Simulation summary

Task: estimate the HISS result for Ba on Hf's site in monoclinic HfO2 (P21/c) (net spin 1 μB at charge -1 and 0 μB at charge -2) (remark: one charge is never the lowest (negative U); the host also self-traps holes; such values missed their lab check).
Answer: emission width at 0 K (hole capture at charge -2) 0.46 eV

Task: estimate the HISS result for a sulfur–vacancy defect pair (S_Si–V_Si) in Si (silicon) (spin-polarized, total moment 1 μB at charge state +1 and 0 μB at charge state 0) (remark: the spin is unsure; such values missed their lab check).
Answer: emission width at 0 K (electron capture at charge +1) 0.07 eV and emission width at 0 K (hole capture at charge 0) 0.11 eV